DFT results

Within DD-RSH-CAM, Ag on Ga's site in Ga3AlP4 in P-43m (an ordered alloy) is found to have an emission bandwidth at 300 K for electron capture by a center of charge -1 of 0.24 eV.
Tantalum at the gallium position in GaAl$_3$P$_4$ in P-43m (ordered alloy) was studied in DD-RSH-CAM, where its emission linewidth at 300 K for hole capture by the 0 charge state equals 0.23 eV.
Molybdenum at the zinc position in MgZn$_3$Se$_4$ in P-43m (ordered alloy) was studied in DD-RSH-CAM, where its emission linewidth at 300 K for hole capture by the 0 charge state equals 0.35 eV.
Within HSE06, copper at the magnesium position in MgZnO$_2$ in Pmc2$_1$ (ordered alloy) (remark: this method missed its lab check on levels) is found to have an emission bandwidth at 300 K for electron capture by a center of charge +1 of 0.63 eV.
Lithium at the aluminum position in YAG (yttrium aluminium garnet) (at the 24d position, 4 × O at ⟨d⟩ = 1.77 Å) was studied in DD-RSH-CAM, where its emission bandwidth at 300 K for electron capture by a center of charge -1 equals 0.80 eV.
Gold at the germanium position in cristobalite-like germanium(IV) selenide in I-42d was studied in HSE06, where its emission linewidth at 300 K for hole capture by the -2 charge state equals 0.29 eV.
Within DD-RSH-CAM, Ir on Sc's site in ScAl7N8 in Cm (an ordered alloy) is found to have an emission linewidth at 300 K for hole capture by the 0 charge state of 0.59 eV.
Within HSE06, ruthenium at the dysprosium position in dysprosium sesquioxide (Dy$_2$O$_3$) in Ia-3 (at the 8a Wyckoff position with 6 O nearest neighbours, average distance 2.28 Å) is found to have an emission linewidth at 300 K for hole capture by the 0 charge state of 0.62 eV.
Ruthenium at the zinc position in wurtzite zinc monoxide was studied in HSE06, where its emission linewidth at 300 K for hole capture by the +1 charge state equals 0.68 eV.
Within DD-RSH-CAM, boron at the zinc position in zinc-blende ZnS in F-43m (remark: a charge may not be stable; this method missed its lab check on levels) is found to have an emission linewidth at 300 K for hole capture by the 0 charge state of 0.60 eV.
N on O's site in rhombohedral LaAlO3 in R-3c was studied in HSE06 (remark: not checked against measurements), where its emission bandwidth at 300 K for electron capture by a center of charge 0 equals 0.66 eV.
As on Zn's site in MgZnSe2 in P-4m2 (an ordered alloy) was studied in HSE06, where its emission linewidth at 300 K for hole capture by the 0 charge state equals 0.55 eV.
Tungsten at an interstitial site in InAlP$_2$ in P-4m2 was studied in HSE06 (remark: a lower state may be missing; this method missed its lab check on levels), where its emission linewidth at 300 K for hole capture by the 0 charge state equals 0.24 eV.
Hafnium at the zinc position in MgZn$_7$Se$_8$ in F-43m (ordered alloy, Wyckoff position 4b, coordinated by 4 Se at an average distance of 2.47 Å) was studied in HSE06 (remark: a lower state may be missing), where its emission linewidth at 300 K for hole capture by the +1 charge state equals 0.30 eV.
Rhenium at the hafnium position in hafnium zirconate (HfZrO$_4$) in P2$_1$ (ordered alloy) was studied in HSE06, where its emission linewidth at 300 K for hole capture by the 0 charge state equals 0.73 eV.
Strontium at the germanium position in argutite (germanium(IV) oxide) was studied in DD-RSH-CAM (remark: a charge may not be stable), where its emission bandwidth at 300 K for electron capture by a center of charge -1 equals 0.83 eV.
Within DD-RSH-CAM, platinum at an interstitial site in zinc-blende cadmium monosulfide in F-43m (remark: a lower state may be missing; this method missed its lab check on levels) is found to have an emission bandwidth at 300 K for electron capture by a center of charge +1 of 0.38 eV.
Within DD-RSH-CAM, silver at the aluminum position in In$_3$AlAs$_4$ in P-43m (ordered alloy) is found to have an emission bandwidth at 300 K for electron capture by a center of charge -1 of 0.21 eV.
Ruthenium at an interstitial site in Al$_4$Sb$_3$As in P-43m (ordered alloy) was studied in HSE06 (remark: a lower state may be missing; this method missed its lab check on levels), where its emission bandwidth at 300 K for electron capture by a center of charge +1 equals 0.21 eV.
Within HSE06, nickel at an interstitial site in InAl$_3$P$_4$ in P-43m (ordered alloy) (remark: a lower state may be missing; this method missed its lab check on levels) is found to have an emission bandwidth at 300 K for electron capture by a center of charge +1 of 0.25 eV.
Palladium at the hafnium position in 1T-hafnium(IV) sulfide in P-3m1 was studied in DD-RSH-CAM (remark: a lower state may be missing), where its emission linewidth at 300 K for hole capture by the -1 charge state equals 0.45 eV.
Gold at the arsenic position in monoclinic diarsenic triselenide (4e Wyckoff site, 3 Se neighbours, mean distance 2.43 Å) was studied in HSE06 (remark: a lower state may be missing), where its emission bandwidth at 300 K for electron capture by a center of charge 0 equals 0.27 eV.
Within DD-RSH-CAM, Cd on Li's site in ferroelectric LiNbO3 in R3c (remark: this method missed its lab check on levels) is found to have an emission linewidth at 300 K for hole capture by the 0 charge state of 0.72 eV.
Vanadium at the aluminum position in YAl$_3$N$_4$ in Cm (ordered alloy, Wyckoff position 2a, coordinated by 4 N at an average distance of 1.95 Å) was studied in HSE06 (remark: this method missed its lab check on levels), where its emission linewidth at 300 K for hole capture by the 0 charge state equals 0.61 eV.